Computed values

ScSbSeTe₂ (R3m, No. 160), P_Te center (next to 3 Sc), 1/14 substitution by PBE+D3(BJ) => unit cell dimension a 4.034 Å, cell length c 28.91 Å, doped-site bond distance d_avg, averaged over the 3 nearest neighbours 2.536 Å, relative variation of the volume per atom -2.065 %
RuNiGeSi (Pmn2₁, No. 31) by PBEsol => V/N 13 Å³ per atom